{"formula": "Sc6O", "sg": "Pnma", "xc": "r²SCAN", "states at the Fermi level [per eV per atom]": 0.80}
{"formula": "Rb2PbI2Br2", "sg": "I4/mmm", "xc": "r2SCAN+SOC", "valence spin splitting [meV]": 0.00, "valence spin splitting coefficient α [eV Å]": 0.00, "conduction spin splitting [meV]": 0.00, "conduction spin splitting coefficient α [eV Å]": 0.00}
{"formula": "CmBO3", "sg": "Pnma", "xc": "r²SCAN", "electron mass (along b) [m_e]": 15, "electron mass (along c) [m_e]": 20, "electron mass (along a) [m_e]": 34}
{"formula": "CaMgPd2Al2", "sg": "P-3m1", "xc": "r²SCAN", "electrons per atom (filled shells, Pd 4d)": 9.5, "band centre from the Fermi level (filled shells, Pd 4d) [eV]": -3.57, "electrons per atom (filled shells, Al 3p)": 2.6, "band centre from the Fermi level (filled shells, Al 3p) [eV]": -2.56}
{"formula": "CsTl2U3Se8", "sg": "Cm", "xc": "r2SCAN+rVV10", "net spin moment (with spin-orbit coupling) [μB per formula unit]": 4.71}
{"formula": "CePu2Br6", "sg": "C2/m", "xc": "HSE06", "theoretical band gap [eV]": 0.0}
{"formula": "Sr2Pd3Sn5", "sg": "Ibam", "xc": "r²SCAN", "volume [Å³/atom]": 24}
{"formula": "Sc3ZrC2Sb2", "sg": "P3m1", "xc": "r²SCAN", "states at the Fermi level [per eV per atom]": 0.52}
{"formula": "ZrFeIn5", "sg": "P4/mmm", "xc": "r²SCAN", "volume [Å³/atom]": 21}
{"formula": "Y2SiO4S", "sg": "Pbcm", "xc": "r2SCAN+SOC", "valence spin splitting [meV]": 0.00, "valence spin splitting coefficient α [eV Å]": 0.00, "conduction spin splitting [meV]": 0.00, "conduction spin splitting coefficient α [eV Å]": 0.00}
{"formula": "BaPt2Cu3", "sg": "P6/mmm", "xc": "r²SCAN", "volume [Å³/atom]": 18}
{"formula": "BaCuCm2O5", "sg": "P4/mbm", "xc": "r2SCAN shifted to the HSE06 gap", "refractive index at long wavelengths": 2.17, "electronic permittivity": 4.69, "refractive index at 589 nm": 2.23, "birefringence at long wavelengths": 0.030, "birefringence at 589 nm": 0.049, "Abbe number": 23}
{"formula": "Li2CaNb2O7", "sg": "Imm2", "xc": "r²SCAN", "formation energy [eV/atom]": -2.9}
{"formula": "Ba3CaLa2Cu6O13", "sg": "Cm", "xc": "r2SCAN shifted to the HSE06 gap", "theoretical onset above band gap [eV]": 0.16, "onset of direct absorption at 10 per μm [eV]": 3.15, "direct absorption at 589 nm [per μm]": 0.00, "efficiency of an ideal solar cell 0.5 μm thick by direct absorption [%]": 9.4}
{"formula": "In4Bi", "sg": "Cmce", "xc": "r2SCAN+rVV10", "quadrupole coupling size (Bi) [MHz]": 293, "highest NQR line (Bi) [MHz]": 48.5}
{"formula": "Sr2NiRuO6", "sg": "Fm-3m", "xc": "r2SCAN+U", "nearest neighbours (Ru–O) [Å]": 1.91, "nearest neighbours (Ni–O) [Å]": 2.01, "nearest neighbours (Sr–O) [Å]": 2.77}